Compound	Space group	System	Theory	Result
Mg4Nb2O9	P-3c1	-	DFT-r2SCAN	bulk modulus B<sub>0</sub> 160 GPa
Nd<sub>3</sub>Rh<sub>3</sub>Si	Cmcm	-	DFT-r2SCAN	average volume per atom 21.6 Å³ per atom
ZnGaAsS	R3m	-	r²SCAN+rVV10	max. AOFM for longitudinal acoustic waves 19.18 10⁻¹⁵ s³/kg; maximum Brillouin figure of merit n⁷p²/(ρv) 130 10⁻⁹ m² s/kg; pressure coefficient of the mean refractive index -9.22 10⁻³ per GPa; largest stress-optical coefficient 18.64 per TPa
Sc<sub>6</sub>SbSe<sub>5</sub>	C2/m	wavelength: 633, thickness: 10	DFT-PBEsol	b* color value (+ yellow, − blue) -5; CIELAB chroma C*<sub>ab</sub> 5; integrated solar absorptance A<sub>sol</sub> of an optically flat surface 50 %; light transmittance τ<sub>v</sub> of a layer of thickness 10 nm under daylight illumination 51 %; hyperbolic window width ΔE 0.00 eV; 633 nm reflectivity contrast between light polarizations 2 points
AlI<sub>2</sub>Cl<sub>5</sub>	Pmn2<sub>1</sub>	(012) surface	r²SCAN+rVV10	γ<sub>surf</sub> 0.08 J/m2
MoRu2	C2/m	-	DFT-r2SCAN	bulk modulus B<sub>0</sub> 306 GPa
Ni<sub>21</sub>Ge<sub>2</sub>B<sub>6</sub>	Fm-3m	-	DFT-r2SCAN	maximum local moment m<sub>max</sub> 0.59 Bohr magnetons; saturation magnetisation μ_0M_s 0.06 T; absolute spin polarisation at the Fermi level 15 %; energy advantage of parallel spin alignment over the best alternative arrangement 31 meV per magnetic atom
Mg<sub>3</sub>MnTe<sub>4</sub>	P-4m2	-	DFT-r2SCAN	average volume per atom 33.2 Å³ per atom